* S2Se2SnTa [P3m1, trigonal]: vdW-DF2 electronic density of states near the Fermi level (within about 0.2 eV) 0.517 states/eV per atom
* double perovskite Ba2IrLaO6 [R-3, rhombohedral]: rSCAN electronic density of states near the Fermi level (within about 0.2 eV) 0.334 states/eV per atom, near-EF spin polarization -100 %, highest spin magnetic moment among all atomic sites 1.202 μB
* rubidium lutetium phosphide Rb3Lu2P3 [R-3m, rhombohedral]: revPBE V/N 42.5 Å3/atom
* tungsten sulfide WS2 [P21/c, monoclinic], -2% uniaxial strain along [001]: PW91 electronic density of states near the Fermi level (within about 0.4 eV) 0.246 states/eV per atom
* calcium mercury hydride Ca2HgH6 [I4/mmm, tetragonal]: PET-OMAD-S (machine-learned potential) C11 89.50 GPa, C12 14.02 GPa, C13 38.99 GPa, C33 70.56 GPa, C44 -15.82 GPa
* BaPO2I [Cmcm]: DFT (PBEsol) V/N 22.2 Å3/atom
* bismuth gold copper sulfide Bi2AuCuS4 [Pm, monoclinic], +0.75% biaxial strain in the (001) plane: DFT (PBEsol) distance from bismuth to the furthest atom in its first coordination sphere 3.403 Å, out-of-plane strain normal to (001) -0.837 %
* Sn3Ge4Se7 [C2/m]: DFT (PBE) mean bond length between the Se site and its 6 nearest neighbours 2.918 Å